r2SCAN meta-GGA run on CoZn2In (space group #136) finished: magnetization M = 0.25 μB/atom